First-principles data

r²SCAN run on monoclinic BiCuGe2O6 (C2/c) finished: mean electron mass = 0.82 m_e
r²SCAN+rVV10 run on tetragonal Tl3InAt4 (I4/mmm) finished: mean electron mass = 0.25 m_e
r²SCAN+rVV10 run on monoclinic Cd4SiSe6 (Cc) finished: mean electron mass = 0.16 m_e
r²SCAN run on monoclinic BaSb2B4O12 (C2/c) finished: mean electron mass = 0.71 m_e
r²SCAN run on monoclinic Mg2ZnN2 (C2/m) finished: mean electron mass = 0.23 m_e
HSE06 run on monoclinic Ba4Ir3O10 (P2_1/c) finished: mean electron mass = 3.60 m_e
r²SCAN+rVV10 run on tetragonal Ba8P5At (I-4) finished: mean electron mass = 0.59 m_e
r²SCAN run on orthorhombic K2EuTa5O15 (Pbam) finished: mean electron mass = 29.00 m_e
r²SCAN+U run on rhombohedral RaFeO3 (R3m) finished: mean electron mass = 4.60 m_e
r²SCAN+rVV10 run on monoclinic sulfur hexafluoride finished: mean electron mass = 1.20 m_e
r²SCAN run on rhombohedral K3Sc3HfS8 (R-3m) finished: mean electron mass = 0.81 m_e
r²SCAN+U run on trigonal AgMnIrCl6 (P-31c) finished: mean electron mass = 2.30 m_e
r²SCAN run on trigonal RaPdPoO6 (P312) finished: mean electron mass = 1.20 m_e
r²SCAN+rVV10 run on rhombohedral Ba2AsBr (R-3m) finished: mean electron mass = 0.45 m_e
r²SCAN+rVV10 run on CsNa2BiBr6 (R3) finished: mean electron mass = 3.30 m_e
r²SCAN+rVV10 run on monoclinic lithium tetrabromogallate (LiGaBr4) (P2_1/c) finished: mean electron mass = 0.61 m_e
r²SCAN+rVV10 run on orthorhombic CrPS3 (Pnma) finished: mean electron mass = 0.47 m_e
r²SCAN run on trigonal Sr3Cu2Cd2As4 (P-3m1) finished: mean electron mass = 0.35 m_e
r²SCAN run on orthorhombic perovskite potassium cadmium fluoride finished: mean electron mass = 0.50 m_e
r²SCAN+rVV10 run on monoclinic C8H20N4P2S2 (P2_1/c) finished: mean electron mass = 6.30 m_e
r²SCAN+rVV10 run on (H5O2)(BF4) (P21/c) finished: mean electron mass = 0.60 m_e
r²SCAN+rVV10 run on orthorhombic Na5OI2Br (Immm) finished: mean electron mass = 0.34 m_e
r²SCAN run on M'-LuTaO4 (P2/c) finished: mean electron mass = 2.20 m_e
r²SCAN+U run on monoclinic strontium manganate(VI) (SrMnO4) (P2_1/c) finished: mean electron mass = 6.20 m_e